DFT results

* Na<sub>2</sub>BiSbO<sub>4</sub> (C2, No. 5): HSE calculated E<sub>gap</sub> 2.03 eV
* Mn3Ga (P63/mmc), at 2 GPa: rSCAN (remark: not the ground state) calculated E<sub>gap</sub> 0.00 eV [measured: Mn3Ga (tetragonal DO22, I4/mmm) at ambient pressure: band gap 0 eV (a metal, no gap)]
* Cd2SnGeP3As (P1): HSE calculated E<sub>gap</sub> 1.15 eV
* PbRhF6 (R-3m): BEEF-vdW calculated E<sub>gap</sub> 0.00 eV
* CrPd<sub>9</sub>Ag<sub>2</sub> (P4/mmm, No. 123), FM spin arrangement: TPSS calculated E<sub>gap</sub> 0.00 eV
* BaCaIrZn<sub>6</sub> (P3m1, No. 156): r2SCAN+SOC calculated E<sub>gap</sub> 0.00 eV
* ReV2S6 (Cm, monoclinic), +1.5% uniaxial strain along [010], other dimensions held: r2SCAN+rVV10 calculated E<sub>gap</sub> 0.00 eV
* La<sub>3</sub>NbO<sub>7</sub> (Cmcm, No. 63), +0.8% uniaxial strain parallel to [010]: HSE calculated E<sub>gap</sub> 4.48 eV [measured: unstrained La3NbO7 (phase not stated): band gap 3.9 eV (powder)]
* V<sub>3</sub>W<sub>6</sub>Mo<sub>2</sub> (C2/m, No. 12): TM calculated E<sub>gap</sub> 0.00 eV
* Rb<sub>3</sub>SF (Pm-3m, No. 221): evGW@r2SCAN calculated E<sub>gap</sub> 4.84 eV
* CaNiSi<sub>2</sub> (P6<sub>3</sub>/mmc, No. 194), ε = +2% along [0001], all other strain components zero: rev-vdW-DF2 calculated E<sub>gap</sub> 0.00 eV
* Cu3InSn3Bi (Pmm2), at 4.5 GPa: HSE calculated E<sub>gap</sub> 0.00 eV
* RbLiIrCl6 (P312): DFT-LDA calculated E<sub>gap</sub> 0.00 eV
* MgAl<sub>2</sub>SiO<sub>6</sub> (R3, No. 146): SCAN+rVV10 calculated E<sub>gap</sub> 6.91 eV
* CaGeBr6 (Fm-3m): evGW0@r2SCAN calculated E<sub>gap</sub> 2.39 eV
* cubic Cs<sub>2</sub>AgBiCl<sub>6</sub>: GLLB-SC calculated E<sub>gap</sub> 3.38 eV [measured: band gap 2.77 eV (double perovskite)]